First-principles data

We ran DFT-PBE on orthorhombic TiZr$_{2}$TaSi$_{4}$ [#25] (uniaxial [010] strain of +0.8%) and found that its density of states within about 0.2 eV of the Fermi level is 0.537 states/eV per atom, its energy relative to the unstrained cell is 0.433 meV/atom and its uniaxial stress, positive in tension is 0.985 GPa.

We ran LAK on ZrTi2Pb2Sn2 [Fmmm] and found that its density of states within about 0.2 eV of the Fermi level is 0.673 states/eV per atom.

When RuWO5 [I4mm] is calculated with DFT-PBE, the density of states within about 0.2 eV of the Fermi level is 0.520 states/eV per atom, the spin polarisation near the Fermi level is -21.93 % and the largest spin moment on one atom is 0.747 μB.

When TaWCN [R3m] is calculated with WC, the density of states within about 0.2 eV of the Fermi level is 0.317 states/eV per atom and the mean Fermi velocity is 6.738 10⁵ m/s.

We ran DFT-PBEsol on TiVSi4 [F222] (-3.6% biaxial strain in the (100) plane) and found that its density of states within about 0.2 eV of the Fermi level is 0.280 states/eV per atom.

When rock-salt LaS [Fm-3m] is calculated with DFT (r2SCAN), the density of states within about 0.2 eV of the Fermi level is 0.553 states/eV per atom, the mean Fermi velocity is 7.242 10⁵ m/s, the shear modulus (Hill average) is 42.07 GPa, the Young's modulus (Hill average) is 108.3 GPa, the elastic constant C11 is 203.5 GPa and the elastic constant C12 is 25.89 GPa.

We ran DFT (r2SCAN) on rhombohedral ZrVSiN [#160] and found that its density of states within about 0.2 eV of the Fermi level is 0.533 states/eV per atom and its mean Fermi velocity is 3.176 10⁵ m/s.

When hexagonal NbWS$_{4}$ [#187] (sheared by +3.38% between the [1$\bar{1}$00] and [11$\bar{2}$0] axes) is calculated with DFT (LDA), the density of states within about 0.2 eV of the Fermi level is 0.423 states/eV per atom.